crystal	system	theory	remark	result
gaseous In(NMe2)2⁺	singlet, cation of: bis(dimethylamido)indium	ωB97X-D3(BJ)	a ground state's spin is unsure	Hirshfeld charge on In 0.90 e; Hirshfeld charge q(NMe2) of each dimethylamido ligand 0.05 e
gaseous InH3(NCMe)⁻	doublet, in loosely held pieces, anion of: (acetonitrile)trihydridoindium	ωB97X-D3(BJ)	-	Hirshfeld charge on In -0.22 e; Hirshfeld spin population on the In atom 0.82
gaseous InH(OH2)⁺	doublet, cation of: aquahydridoindium	ωB97X-D3(BJ)	-	Hirshfeld charge on In 0.76 e; Hirshfeld partial charge on the terminal hydrogen bound to the central indium -0.02 e; Hirshfeld charge on the aqua ligand 0.26 e; Hirshfeld spin population on the In atom 0.69; Hirshfeld spin on the terminal H bound directly to the central In 0.28; Hirshfeld spin population on the aqua ligand 0.03
gaseous InH3(PH3)⁻	doublet, in loosely held pieces, anion of: trihydrido(phosphine)indium	ωB97X-D3(BJ)	-	Hirshfeld charge on In -0.25 e; Hirshfeld spin population on the In atom 0.83
gaseous InCl2(OH)	name: dichloro(hydroxo)indium	ωB97X-D3(BJ)	-	Hirshfeld charge on In 0.72 e; lowest net atomic charge on Cl from Hirshfeld population analysis -0.24 e; maximum Cl partial atomic charge (Hirshfeld) -0.23 e; charge on the hydroxy group from Hirshfeld population analysis -0.25 e
gaseous InH(OiPr)	name: hydrido(isopropoxo)indium	ωB97X-D3(BJ)	-	Hirshfeld charge on In 0.41 e; Hirshfeld partial charge on the terminal hydrogen bound to the central indium -0.13 e; Hirshfeld charge of the isopropoxy group -0.28 e; Hirshfeld spin population on the In atom 0.67; Hirshfeld spin on the terminal H bound directly to the central In 0.18; Hirshfeld spin population on the isopropoxide ligand 0.15
gaseous InMe(dmp)⁺	singlet, cation of: (3-dimethylaminopropyl)(methyl)indium	ωB97X-D3(BJ)	-	Hirshfeld charge on In 0.72 e; methyl ligand charge (Hirshfeld) -0.05 e; Hirshfeld charge on the 3-dimethylaminopropyl ligand 0.33 e
gaseous InH2(NH3)⁻	singlet, in loosely held pieces, anion of: amminedihydridoindium	ωB97X-D3(BJ)	-	Hirshfeld charge on In -0.38 e
gaseous InMe(vinyl)⁻	singlet, anion of: methyl(vinyl)indium	ωB97X-D3(BJ)	-	Hirshfeld charge on In -0.12 e; methyl ligand charge (Hirshfeld) -0.42 e; vinyl ligand charge (Hirshfeld) -0.47 e
gaseous InMe(SH)	name: methyl(sulfanyl)indium	ωB97X-D3(BJ)	-	Hirshfeld charge on In 0.38 e; methyl ligand charge (Hirshfeld) -0.15 e; net charge on the sulfhydryl group from Hirshfeld population analysis -0.23 e; Hirshfeld spin population on the In atom 0.67; CH3 spin population (Hirshfeld) 0.20; Hirshfeld spin population on the sulfanyl ligand 0.14
gaseous InMe2(NH3)⁻	singlet, in loosely held pieces, anion of: amminedimethylindium	ωB97X-D3(BJ)	-	Hirshfeld charge on In -0.15 e
gaseous InMe(dmae)⁺	singlet, cation of: (2-dimethylaminoethoxo)(methyl)indium	ωB97X-D3(BJ)	-	Hirshfeld charge on In 0.81 e; methyl ligand charge (Hirshfeld) 0.01 e; Hirshfeld charge on the 2-dimethylaminoethoxo ligand 0.19 e
gaseous InH2I	name: dihydridoiodoindium	ωB97X-D3(BJ)	-	Hirshfeld charge on In 0.47 e; charge on each hydrogen atom by Hirshfeld partitioning -0.12 e; Hirshfeld charge on I -0.22 e
gaseous InMe2Br	name: bromodimethylindium	ωB97X-D3(BJ)	-	Hirshfeld charge on In 0.61 e; Hirshfeld charge per methyl ligand -0.15 e; Hirshfeld charge on Br -0.30 e
gaseous In(allyl)2⁺	singlet, cation of: bis(allyl)indium	ωB97X-D3(BJ)	-	Hirshfeld charge on In 0.81 e; least positive Hirshfeld charge on one allyl ligand 0.09 e; most positive Hirshfeld charge on one allyl ligand 0.10 e
gaseous InMe⁻	doublet, anion of: methylindium	ωB97X-D3(BJ)	more diffuse functions might bind the anion more	Hirshfeld charge on In -0.56 e; methyl ligand charge (Hirshfeld) -0.43 e; Hirshfeld spin population on the In atom 0.93; CH3 spin population (Hirshfeld) 0.07
gaseous In(O)H⁻	doublet, anion of: hydridooxoindium	ωB97X-D3(BJ)	-	Hirshfeld charge on In -0.07 e; Hirshfeld charge on O -0.70 e; Hirshfeld charge on H -0.23 e; Hirshfeld spin population on the In atom 0.55; Hirshfeld spin population on the O atom 0.31; Hirshfeld spin population on the H atom 0.14
gaseous InMe(dmae)	name: (2-dimethylaminoethoxo)(methyl)indium	ωB97X-D3(BJ)	-	Hirshfeld charge on In 0.34 e; methyl ligand charge (Hirshfeld) -0.18 e; Hirshfeld charge on the 2-dimethylaminoethoxo ligand -0.16 e; Hirshfeld spin population on the In atom 0.68; CH3 spin population (Hirshfeld) 0.19; Hirshfeld spin population on the 2-dimethylaminoethoxo ligand 0.13
gaseous InF3(C2H4)	name: (ethylene)trifluoroindium	ωB97X-D3(BJ)	-	Hirshfeld charge on In 0.81 e; charge on each fluorine atom by Hirshfeld partitioning -0.36 e; stockholder (Hirshfeld) charge on the coordinated ethene 0.26 e
gaseous In(SiH3)2⁺	singlet, cation of: bis(silyl)indium	ωB97X-D3(BJ)	-	Hirshfeld charge on In 0.68 e; Hirshfeld charge on each silyl ligand 0.16 e
gaseous InCl(NMe2)2	name: chlorobis(dimethylamido)indium	ωB97X-D3(BJ)	-	Hirshfeld charge on In 0.66 e; Hirshfeld charge on Cl -0.29 e; Hirshfeld charge q(NMe2) of each dimethylamido ligand -0.19 e
gaseous InMe2(SMe)⁻	doublet, anion of: (methanethiolato)dimethylindium	ωB97X-D3(BJ)	-	Hirshfeld charge on In 0.12 e; Hirshfeld charge per methyl ligand -0.33 e; Hirshfeld charge on the methanethiolato ligand -0.45 e; Hirshfeld spin population on the In atom 0.71; Hirshfeld spin density on each methyl ligand 0.1; Hirshfeld spin population on the methanethiolato ligand 0.09
gaseous InCl2(SMe)	name: dichloro(methanethiolato)indium	ωB97X-D3(BJ)	-	Hirshfeld charge on In 0.60 e; charge on each chlorine atom by Hirshfeld partitioning -0.25 e; Hirshfeld charge on the methanethiolato ligand -0.10 e
gaseous InCpMe2	name: (cyclopentadienyl)dimethylindium	ωB97X-D3(BJ)	-	Hirshfeld charge on In 0.58 e; Cp ligand charge (Hirshfeld) -0.24 e; least positive Hirshfeld charge on one methyl ligand -0.18 e; highest signed partial charge on one Me ligand (Hirshfeld partitioning) -0.16 e